First-principles data

With HISS, we obtain for CsRbTlBi (Imm2, No. 44) a calculated minimum direct band gap of 0.904 eV.